Simulation summary

[DFT (r2SCAN)] SrBiO3 (space group R3), temperature: 900, doping: 19: n-type complexity factor Nv*K* at 900 K and n = 10¹⁹ cm⁻³ = 0.2, best-to-worst-axis S²σ ratio at 900 K, at the electron concentration that maximises the best-axis S²σ = 1.1, Nv*K* (p-type, 10¹⁹ cm⁻³, 900 K) = 0.2, p-type power factor anisotropy at 900 K (best-axis peak over worst-axis value at the same doping) = 2.3
[DFT (r2SCAN)] Bi3W2SbO12 (space group P1), temperature: 900, doping: 19: n-type complexity factor Nv*K* at 900 K and n = 10¹⁹ cm⁻³ = 1.0, best-to-worst-axis S²σ ratio at 900 K, at the electron concentration that maximises the best-axis S²σ = 111.1, Nv*K* (p-type, 10¹⁹ cm⁻³, 900 K) = 0.1, p-type power factor anisotropy at 900 K (best-axis peak over worst-axis value at the same doping) = 8.0